Calculated properties

HfC (Fm-3m), In migration by the vacancy mechanism, on Hf's site, paired with a vacancy of Hf
functional: RPBE on r²SCAN geometries
remark: not checked against measurements; a lower resting form isn't counted
impurity–vacancy binding energy (positive if attractive): 1.74 eV

hexagonal niobium diboride (No. 191), vacancy-assisted beryllium migration, replacing niobium, with a niobium-site vacancy as its partner
functional: RPBE on r²SCAN geometries
remark: not checked against measurements
impurity–vacancy binding energy (positive if attractive): 0.44 eV

cubic intermetallic IrAl (No. 221), vacancy-assisted cobalt migration, replacing aluminum, with an aluminum-site vacancy as its partner
functional: PBEsol on r²SCAN geometries
remark: not checked against measurements
impurity–vacancy binding energy (positive if attractive): -0.17 eV